r2SCAN predicts that rhombohedral K2SnO6H6 [R-3, no. 148] has a strongest infrared line wavenumber of 3475 cm-1, an intensity of the strongest IR band of 3755 km/mol, a total intensity of the IR-active modes of 9885 km/mol and a highest polar LO phonon frequency of 3566 cm-1.
r²SCAN+U and HSE06 predicts that RbFeF3 [Cmmm] has a strongest infrared line wavenumber of 412 cm-1, an intensity of the strongest IR band of 190 km/mol, a total intensity of the IR-active modes of 1066 km/mol and a highest polar LO phonon frequency of 496 cm-1.
r2SCAN predicts that monoclinic UCaBa2O6 [P21/c, no. 14] has a strongest infrared line wavenumber of 517 cm-1, an intensity of the strongest IR band of 1441 km/mol, a total intensity of the IR-active modes of 7923 km/mol and a highest polar LO phonon frequency of 659 cm-1.
r²SCAN+rVV10 and r²SCAN gives monoclinic ZrPbTl2S4 [C2/c, no. 15] a strongest infrared line wavenumber of 249 cm-1, an intensity of the strongest IR band of 831 km/mol, a total intensity of the IR-active modes of 5604 km/mol and a highest polar LO phonon frequency of 317 cm-1.
r²SCAN+rVV10 and r²SCAN gives monoclinic La4N2Se3 [C2/c, no. 15] a strongest infrared line wavenumber of 322 cm-1, an intensity of the strongest IR band of 2272 km/mol, a total intensity of the IR-active modes of 8940 km/mol and a highest polar LO phonon frequency of 532 cm-1.
r²SCAN+rVV10 and r²SCAN gives rhombohedral BeK4As2 [R-3m, no. 166] a strongest infrared line wavenumber of 796 cm-1, an intensity of the strongest IR band of 506 km/mol, a total intensity of the IR-active modes of 1132 km/mol and a highest polar LO phonon frequency of 810 cm-1.
r2SCAN gives trigonal Er2O2CN2 [P-3m1, no. 164] a strongest infrared line wavenumber of 2140 cm-1, an intensity of the strongest IR band of 3442 km/mol, a total intensity of the IR-active modes of 7126 km/mol and a highest polar LO phonon frequency of 2236 cm-1.
r²SCAN+U and PBEsol+U gives monoclinic CrSrP2O7 [P21/c, no. 14] a strongest infrared line wavenumber of 1103 cm-1, an intensity of the strongest IR band of 798 km/mol, a total intensity of the IR-active modes of 7260 km/mol and a highest polar LO phonon frequency of 1201 cm-1.
r2SCAN predicts that tetragonal LaOCl has a strongest infrared line wavenumber of 296 cm-1, an intensity of the strongest IR band of 1238 km/mol, a total intensity of the IR-active modes of 1894 km/mol and a highest polar LO phonon frequency of 536 cm-1.
r2SCAN predicts that tetragonal CaSr2PN [P4/mmm, no. 123] has a strongest infrared line wavenumber of 320 cm-1, an intensity of the strongest IR band of 2225 km/mol, a total intensity of the IR-active modes of 5680 km/mol and a highest polar LO phonon frequency of 442 cm-1.
r2SCAN gives hexagonal AlZnLa3S7 [P63, no. 173] a strongest infrared line wavenumber of 229 cm-1, an intensity of the strongest IR band of 1565 km/mol, a total intensity of the IR-active modes of 5719 km/mol and a highest polar LO phonon frequency of 487 cm-1.
r²SCAN and HSE06 gives monoclinic Ru2CuSr6O12 [C2/m, no. 12] a strongest infrared line wavenumber of 628 cm-1, an intensity of the strongest IR band of 4060 km/mol, a total intensity of the IR-active modes of 21173 km/mol and a highest polar LO phonon frequency of 778 cm-1.